First-principles data

Rh (Fm-3m), cleavage through a sheet of Mn on Rh sites in the (111) plane, 4.0 Mn per nm² or 1 per 4 primitive cells of the plane, neutral cell, cut between atomic planes 2.19 Å apart; DFT (r2SCAN) (remark: not checked against measurements; r2SCAN probably overstates the clean faces' magnetism); relaxed cleavage energy (sum over both faces) 4.42 J/m2
hafnon (hafnium orthosilicate), Mn atom occupying a Hf lattice site (Mn(Hf)), total spin moment of 4 μB in the -1 charge state and 5 μB in the -2 charge state; HSE06 + one-dimensional multiphonon theory (remark: other routes probably dominate; depends on where the coupling is taken; such values missed their lab check badly, and real capture can be far faster); direct nonradiative multiphonon hole capture cross section at room temperature, initial charge state -2 7.6e-23 cm²; direct nonradiative multiphonon hole capture cross section at T = 150 K, initial charge state -2 2.8e-23 cm²; direct nonradiative multiphonon hole capture cross section at T = 450 K, initial charge state -2 3.5e-22 cm²; hole trapping coefficient at room temperature via direct multiphonon emission, trap charge state -2 prior to capture 4.7e-16 cm³/s; activation energy of the hole capture cross section near 300 K for charge state -2 0.07 eV
Si monovacancy near the interface between Al₂O₃ and Si(001), 1.8 Å into the Si from interface 2, the lower (001) face of Si against Al2O3, at a site bonded to 4 Si; hybrid DFT (HSE06) (remark: one site in one model; the defect moves or rebonds away from this site); total spin moment in charge state 0 0.00 μ_B; shortest distance between Si atoms on opposite sides of the vacancy, charge state 0 2.36 Å
α-AlF3(01-12) at its sixfold site, vacancy left by removing a top Al atom (originally bonded to 6 F) and 3 F, 1.92 nm² cell; ωB97M-V//r²SCAN+rVV10 (remark: not checked against measurements); change in energy once the other metal atoms can change sites -0.46 eV
orthorhombic Sb2Se3 (Pnma), Ir on Sb's site, on the 4c site with 6 Se neighbours at a mean 2.95 Å; r²SCAN+rVV10 (remark: this charge state isn't settled); nearest-neighbor Ir-Se distance (charge state +3) 2.43 Å; Ir off-site displacement, q = +3 1.07 Å; nearest-neighbor Ir-Se distance (charge state 0) 2.46 Å; Ir off-site displacement, q = 0 0.19 Å; nearest-neighbor Ir-Se distance (charge state -2) 2.45 Å; Ir off-site displacement, q = -2 1.52 Å
clean NiSi(010) surface (indexed in Pnma with b as the shortest axis), Zr atom (bonded to 3 N and 5 C, and to Si and Ni of the surface) of intact adsorbed ZrCp(NMe2)3, coverage = 0.44/nm2; RPBE ΔSCF on r²SCAN+rVV10 geometries (remark: its lab check passed, but had no case like this; the thin slab distorts; the surface is metastable, as it has a lower form; partly dissociated, with a bond stretched by over 18%; its calibration, in a metal, may not carry over; less sure for a transition metal in a compound); Zr 3d5/2 binding energy (referenced to the Fermi level, calibrated to one measured line) 180.72 eV
titanium disilicide (TiSi₂) (Cmcm), Iᵢ diffusion, I on the Si site with that atom kicked out in the ground state, at the highest saddle point for 3D diffusion, where I has 2 Ti and 5 Si neighbors and host Si is off-lattice; DFT (r2SCAN) (remark: rough, from a coarse k-mesh); defect relaxation volume 49.9 Å³
La_Mo in free-standing monolayer 2H-MoTe₂; hybrid DFT (HSE06) (remark: the spin is unsure; may be a broken-symmetry spin state; such sites, shapes and spins missed their lab check); total spin moment, charge state +1 0.0 μ_B; total spin moment, charge state 0 1 μ_B; total spin moment, charge state -1 0.0 μ_B